compound	symmetry	system	theory	remark	result	experimental value
calcium monosilicide	-	film with its surfaces parallel to the (001) planes, ca. 8 Å thick, outermost calcium exchanged for barium	GGA-PBE	-	mean distance to the closest neighbouring atom 2.751 Å; vertical distance between the top and bottom atoms 7.078 Å; nearest-neighbour distance from a substitution site to the rest of the slab 3.227 Å	-
In3Te4	R-3m, No. 166	Te-site P (PTe) (3-fold site), site fraction 1/16	optB88-vdW	doubtful: it includes the strain energy of another functional's geometry	energy of substitution 1.06 eV	-
Zr3HfP4I4	P3m1, No. 156	-	PBE+D3(BJ)	-	c33 48.82 GPa; c44 14.42 GPa; maximum phonon frequency at Γ (simulation cell) 326.2 cm-1; E_mix (ref. ZrPI and HfPI, both P3m1) 0.196 meV per atom; Hill-averaged Poisson ratio 0.204	-
Ag3Au(0001) surface	P63/mmc, No. 194	film thickness 9.6 Å	PW91	doubtful: it includes the strain energy of another functional's geometry	surface energy γ 0.71 J/m^2	-
SnSi2O6	C2/c	(001) surface, 5.1 Å film	LDA	doubtful: it includes the strain energy of another functional's geometry	surface energy γ 1.80 J/m^2	-
HfZrGe2O8	I-4	-	LDA	doubtful: it includes the strain energy of another functional's geometry	E_form -2.98 eV/atom	-
w-aluminum nitride(11-20) surface	-	film thickness 4.7 Å	vdW-DF-cx	-	ionization potential 5.42 eV	AlN (P63mc): ionisation energy = 9.5 eV (air-exposed epitaxial film, unchanged after sputter and anneal, synchrotron ARUPS)
PtTiSi2	Pm, No. 6	neutral vacancy on the Pt sublattice (VPt) (next to 4 Pt and 6 Si), 32-atom host supercell	GGA-PBEsol	-	mean outward relaxation of the nearest neighbours around the defect -0.073 Å; maximum host-atom displacement 0.201 Å	-